Simulation summary

## InGaAsP in R3m
r2SCAN+rVV10 results
average electron effective mass: 0.08 m_e

## UGeCl6 in R-3
r2SCAN+U results
average electron effective mass: 3.90 m_e